Within GGA-PBEsol, Ag4Ti [I4/m] is found to have a bulk modulus B of 131 GPa. In3AlS4 [Pm] was studied in PET-MAD-S 1.6 (machine-learned potential) (remark: doubtful: it relaxed to a cell whose proportions differ from the given one's by over 8%), where its bulk modulus B equals 23 GPa. Ca4SrBaP2Sb2 [I4mm] was studied in HSE06 hybrid DFT, where its bulk modulus B equals 27 GPa. Within GGA-PBEsol, NiHf2C [Cmcm] is found to have a bulk modulus B of 193 GPa. Lu3Te2SeH3 [R32] was studied in PET-OMAD-S (machine-learned potential), where its bulk modulus B equals 65 GPa. Within EAM (force field), Ag5Pt2Ni [Cmmm] is found to have a bulk modulus B of 142 GPa. Within HSE06 hybrid DFT, RhRu3 [P-6m2] is found to have a bulk modulus B of 348 GPa. SnHgLa4AgMg [Pmmm] was studied in PET-OMAD-S (machine-learned potential) (remark: doubtful: it relaxed to a cell whose proportions differ from the given one's by over 8%), where its bulk modulus B equals 47 GPa. Within PET-OMat-S (machine-learned potential), Nb7Ru [I4/mmm] is found to have a bulk modulus B of 189 GPa. Within GGA-PBEsol, Ni5Si [P-62m] is found to have a bulk modulus B of 240 GPa. Within DFT-LDA, Pt3PdSe8 [R-3] (remark: doubtful: differences from other cells or methods may come from unequal k-meshes, smearings or other settings) is found to have a bulk modulus B of 132 GPa. CsK2Cl3 [Immm] was studied in PET-MAD-S 1.6 (machine-learned potential), where its bulk modulus B equals 16 GPa. Within Stillinger-Weber (force field), Hg3Zn2Se2Te3 [Cm] is found to have a bulk modulus B of 52 GPa. AlInMg6 [P4/mmm] was studied in HSE06 hybrid DFT, where its bulk modulus B equals 43 GPa. CuScOS [P4/nmm] was studied in r2SCAN meta-GGA, where its bulk modulus B equals 109 GPa. AlGa3BAs5 [Cm] was studied in MACE-MPA-0 (machine-learned potential), where its bulk modulus B equals 73 GPa.